Simulation summary

Compound & Space group & Theory & Average DOS within approximately ±0.2 eV of the Fermi level [states/eV per atom] \\
\hline
ZrSe3 & P21/m & DFT (LDA) & 0.168 \\